Calculations on Ga$_{6}$AsP$_{5}$ (C222, No. 21) with MGGAC yield a calculated band gap of 2.14 eV.
With r²SCAN+D3(BJ), we obtain for As$_{2}$SO$_{2}$ (P1, No. 1) (P1 order with 56% unlike pairs) a calculated band gap of 2.81 eV.
With r²SCAN0, we obtain for Cd$_{2}$Hg$_{4}$S$_{3}$Se$_{3}$ (P3m1, No. 156) (+1.2% biaxial strain in the (0001) plane) a calculated band gap of 1.19 eV.
Calculations on Pt$_{3}$Nb$_{2}$S$_{8}$ (P$\bar{3}$m1, No. 164) with PBEsol+DMFT yield a calculated band gap of 1.45 eV.
Calculations on HfTi2S2Se4 (P3m1) with r²SCAN+D3(BJ) (remark: doubtful: two programs disagree under rev-vdW-DF2) yield a calculated band gap of 0.00 eV.
With DFT-LDA, we obtain for Cu2ZnTiS2Se2 (Aem2) a calculated band gap of 0.00 eV.
Calculations on C$_{12}$H$_{36}$Cl$_{12}$O$_{6}$S$_{6}$Tc$_{3}$ (P$\bar{1}$, No. 2) (at 3 GPa) with BEEF-vdW yield a calculated band gap of 1.30 eV.
With DFT (PBEsol), we obtain for LaPtAuGa2 (P4/nmm) a calculated band gap of 0.00 eV.